Computed values

Formula & Space group & Theory & Result \\
\hline
monoclinic SnSiGe$_{2}$Se$_{8}$ & C2 & PBEsol & energy of formation -0.28 eV per atom \\
monoclinic VNbO$_{4}$ & C2/m & r²SCAN & net moment 0.33 μB per atom \\